compound & space group & case & theory & remark & result \\
\hline
Ga$_{2}$Al$_{2}$N$_{3}$P & R3m, #160 & (0001) biaxial strain, ε = -1% & PBEsol & - & electronic DOS in a window of about ±0.2 eV centered on the Fermi energy 0.132 states/eV per atom; E$_{strain}$ 1.758 meV atom⁻¹; half-trace of the in-plane stress tensor (compression negative) -2.129 GPa \\
Ni2CoGe & F-43m & - & LDA & - & electronic DOS in a window of about ±0.2 eV centered on the Fermi energy 1.050 states/eV per atom; average band velocity magnitude at E$_{F}$ 2.097 10⁵ m/s \\
Ni$_{5}$Al & P4/mmm, #123 & - & r2SCAN & - & electronic DOS in a window of about ±0.2 eV centered on the Fermi energy 1.010 states/eV per atom; degree of spin polarisation around E$_{F}$ -62.59 %; largest atomic spin magnetic moment 0.633 μ_B \\
ZrV2C & Cmcm & - & LDA & - & electronic DOS in a window of about ±0.2 eV centered on the Fermi energy 0.775 states/eV per atom \\
orthorhombic CrTiF5 & Immm, orthorhombic & - & PBEsol & - & electronic DOS in a window of about ±0.2 eV centered on the Fermi energy 0.551 states/eV per atom; degree of spin polarisation around E$_{F}$ 100 %; largest atomic spin magnetic moment 3.339 μ_B \\
MgTiZnGa & Pmmm & - & rMS-RPBEl & - & electronic DOS in a window of about ±0.2 eV centered on the Fermi energy 0.467 states/eV per atom; average band velocity magnitude at E$_{F}$ 4.391 10⁵ m/s \\
Cr$_{3}$Pd & Pm$\bar{3}$n, #223 & cell parameters taken from V$_{3}$Pd & r2SCAN & doubtful & electronic DOS in a window of about ±0.2 eV centered on the Fermi energy 0.727 states/eV per atom \\
Ta$_{2}$Se$_{3}$ & P2$_{1}$/m, #11 & (100) biaxial strain, ε = -0.75% & r2SCAN+SOC & - & electronic DOS in a window of about ±0.2 eV centered on the Fermi energy 0.366 states/eV per atom \\
Zr$_{6}$ZnBi$_{2}$ & P$\bar{6}$2m, #189 & - & r2SCAN+SOC & - & electronic DOS in a window of about ±0.2 eV centered on the Fermi energy 0.514 states/eV per atom \\
AuGaSSe & P3m1, #156 & - & r2SCAN+D3(BJ) & - & electronic DOS in a window of about ±0.2 eV centered on the Fermi energy 0.653 states/eV per atom; average band velocity magnitude at E$_{F}$ 4.355 10⁵ m/s; G$_{VRH}$ 6.53 GPa; isotropic Young's modulus in the Voigt–Reuss–Hill (VRH) scheme 17.57 GPa; c$_{11}$ 33.97 GPa; c$_{12}$ -1.95 GPa \\
CaAuHg$_{3}$ & I4mm, #107 & - & LDA & - & electronic DOS in a window of about ±0.2 eV centered on the Fermi energy 0.431 states/eV per atom \\
MoCl$_{3}$ & Pm$\bar{3}$m, #221 & under an applied pressure of 1 GPa & r2SCAN & - & electronic DOS in a window of about ±0.2 eV centered on the Fermi energy 1.153 states/eV per atom; average band velocity magnitude at E$_{F}$ 3.659 10⁵ m/s \\
TiNi$_{5}$Cu$_{2}$ & I4/mmm, #139 & (001) biaxial strain, ε = +1.6% & LDA & doubtful: the average over energy may be far from the value at the Fermi level itself, and can even change the other way & electronic DOS in a window of about ±0.2 eV centered on the Fermi energy 0.629 states/eV per atom \\
Ba2IrO4 & I4/mmm & - & HISS+SOC & - & electronic DOS in a window of about ±0.2 eV centered on the Fermi energy 0.173 states/eV per atom \\
Ti$_{5}$RuFe$_{4}$ & P4/mmm, #123 & - & BEEF-vdW & - & electronic DOS in a window of about ±0.2 eV centered on the Fermi energy 0.333 states/eV per atom \\
FeB-type TiSi & - & [010], [001] shear strain component = +3% & LDA & - & electronic DOS in a window of about ±0.2 eV centered on the Fermi energy 0.322 states/eV per atom \\
ScCuAl$_{4}$Ge$_{2}$ & R$\bar{3}$m, #166 & [0001], [11$\bar{2}$0] shear strain component = +2.4% & HISS & - & electronic DOS in a window of about ±0.2 eV centered on the Fermi energy 0.140 states/eV per atom; E$_{strain}$ 2.088 meV atom⁻¹; τ 1.562 GPa \\
IrCo$_{3}$ & Imm2, #44 & (001) biaxial strain, ε = +1.6% & HSE06 & - & electronic DOS in a window of about ±0.2 eV centered on the Fermi energy 0.351 states/eV per atom; degree of spin polarisation around E$_{F}$ -23.03 %; largest atomic spin magnetic moment 2.130 μ_B \\
CoNi5 & P4/mmm & +0.5% biaxial strain in the (001) plane & optB86b-vdW & - & electronic DOS in a window of about ±0.2 eV centered on the Fermi energy 1.397 states/eV per atom; degree of spin polarisation around E$_{F}$ -76.04 %; largest atomic spin magnetic moment 1.657 μ_B \\
Hg4GeSTe4 & I4mm & on the lattice of Pb4GeSTe4 & r2SCAN & - & electronic DOS in a window of about ±0.2 eV centered on the Fermi energy 0.474 states/eV per atom \\
WHfS4 & Cmm2 & - & LDA & - & electronic DOS in a window of about ±0.2 eV centered on the Fermi energy 0.594 states/eV per atom \\
LuMn$_{2}$Sn$_{2}$ & I4/mmm, #139 & (100) in-plane biaxial strain of -4.5%, no out-of-plane cell relaxation & HSE06 & not the ground state; doubtful & electronic DOS in a window of about ±0.2 eV centered on the Fermi energy 0.517 states/eV per atom; largest atomic spin magnetic moment 4.223 μ_B; E$_{strain}$ 46.33 meV atom⁻¹; half-trace of the in-plane stress tensor (compression negative) -7.953 GPa \\
Ta$_{2}$IrAl$_{5}$ & C2/m, #12 & - & HSE06 & - & electronic DOS in a window of about ±0.2 eV centered on the Fermi energy 0.403 states/eV per atom; G$_{VRH}$ 61.22 GPa; isotropic Young's modulus in the Voigt–Reuss–Hill (VRH) scheme 163.2 GPa; VRH Poisson's ratio 0.333; polycrystalline longitudinal sound velocity 5.191 km/s; aggregate shear-wave velocity V$_{S}$ 2.598 km/s \\
PdNb$_{2}$Se$_{6}$ & C2/m, #12 & (100) biaxial strain, ε = +1.5% & r2SCAN+D3(BJ) & - & electronic DOS in a window of about ±0.2 eV centered on the Fermi energy 0.538 states/eV per atom; E$_{strain}$ 2.015 meV atom⁻¹; half-trace of the in-plane stress tensor (compression negative) 1.006 GPa \\